{"compound": "C (carbon)", "space_group": "Fd-3m", "system": "substitutional platinum atom, charge -1, 3 unpaired electrons", "method": "r²SCAN", "off-centre shift of platinum relative to the lattice site [angstrom]": 0.00}